Within MACE-MPA-0 (machine-learned potential), La4IrO7 in C2/m (at 2 GPa) is found to have a volume of 15.4 Å³ per atom.
CrRh2Sn in I4/mmm was studied in PBEsol, where its magnetic moment equals 0.00 μB per atom.